Computed values

Crystal & Symmetry & Case & Method & Remark & Result \\
\hline
AgCo & P$\bar{3}$m1, No. 164 & Fe-for-Co substitution (Fe$_{\mathrm{Co}}$) (3-fold site), 25% Fe-doped & GGA-PBEsol & - & DOS within ~0.4 eV of E$_{F}$ 0.980 states/eV per atom; spin polarisation near the Fermi level -64.17 %; total magnetic moment per cell 7.731 μ_B; largest local magnetic moment (spin contribution) 2.641 μ_B \\
Ti$_{8}$Si$_{2}$C$_{3}$N$_{3}$ & P$\bar{3}$m1, No. 164 & Zr-for-Ti substitution (Zr$_{\mathrm{Ti}}$) (next to 6 N), 12.5% Zr-doped & LDA (VWN) & - & DOS within ~0.4 eV of E$_{F}$ 0.323 states/eV per atom \\
CoMo$_{5}$Ta$_{6}$ & Immm, No. 71 & neutral missing Mo atom (v$_{\mathrm{Mo}}$) (site 3 of 3), 24-atom supercell & HSE & - & DOS within ~0.4 eV of E$_{F}$ 0.524 states/eV per atom \\
Y8PSe4S3 & R-3m & neutral S vacancy, 32-atom cell & BEEF-vdW & - & DOS within ~0.4 eV of E$_{F}$ 0.439 states/eV per atom \\
MoW$_{2}$ZrS$_{8}$ & Cm, No. 8 & neutral missing S atom (v$_{\mathrm{S}}$) (site 4 of 4), 24-atom supercell & rVV10 & doubtful: it relaxed to a cell whose proportions differ from the given one's by over 8% & DOS within ~0.4 eV of E$_{F}$ 0.320 states/eV per atom \\
TiNi7 & P-6m2 & neutral Ni vacancy (site 1 of 3), 24-atom cell & GGA-PBEsol & - & DOS within ~0.4 eV of E$_{F}$ 1.316 states/eV per atom; spin polarisation near the Fermi level -26.96 %; total magnetic moment per cell 4.674 μ_B; largest local magnetic moment (spin contribution) 0.420 μ_B \\
In$_{3}$Au$_{4}$Sb & Pmm2, No. 25 & Ag-for-Au substitution (Ag$_{\mathrm{Au}}$) (next to 2 Au, 3 In and 4 Sb), site fraction 1/16 & r2SCAN+SOC & - & DOS within ~0.4 eV of E$_{F}$ 0.324 states/eV per atom \\
MoW$_{3}$Ta$_{3}$ & R3m, No. 160 & vanadium-for-Mo substitution, site fraction 1/4 & r2SCAN+rVV10 & - & DOS within ~0.4 eV of E$_{F}$ 0.635 states/eV per atom \\
Pd3CuZn2 & P4/mmm & neutral Zn-on-Pd antisite (next to 4 Cu, 6 Pd and 4 Zn), 24-atom cell & SCAN & - & DOS within ~0.4 eV of E$_{F}$ 0.320 states/eV per atom \\
Ag$_{4}$LaCa$_{2}$Ba & R$\bar{3}$m, No. 166 & - & GGA-PBEsol & - & DOS within ~0.4 eV of E$_{F}$ 0.692 states/eV per atom \\
RhNb & P4/mmm, No. 123 & Co-for-Nb substitution (Co$_{\mathrm{Nb}}$), site fraction 1/16 & r²SCAN & - & DOS within ~0.4 eV of E$_{F}$ 0.760 states/eV per atom \\
Al$_{12}$NiRu & Amm2, No. 38 & neutral antisite Ru on the Al sublattice (Ru$_{\mathrm{Al}}$) (next to 10 Al and 1 Ru), 42-atom supercell & r²SCAN & - & DOS within ~0.4 eV of E$_{F}$ 0.343 states/eV per atom \\
Y2IrPt3Al4 & P-4m2 & La substituting for Y, 1 in 8 & r²SCAN & - & DOS within ~0.4 eV of E$_{F}$ 0.514 states/eV per atom \\
SnPtRh$_{2}$ & P4/mmm, No. 123 & neutral missing Sn atom (v$_{\mathrm{Sn}}$), 32-atom supercell & HSE & - & DOS within ~0.4 eV of E$_{F}$ 0.559 states/eV per atom \\
Mg$_{2}$Sr$_{3}$ & P4/mbm, No. 127 & Ba-for-Sr substitution (Ba$_{\mathrm{Sr}}$) (4-fold site), site fraction 1/18 & HSEsol & - & DOS within ~0.4 eV of E$_{F}$ 0.829 states/eV per atom \\
In$_{2}$ZnTi & P4/mmm, No. 123 & Cd-for-Zn substitution (Cd$_{\mathrm{Zn}}$), site fraction 1/8 & SCAN+rVV10 & - & DOS within ~0.4 eV of E$_{F}$ 0.365 states/eV per atom \\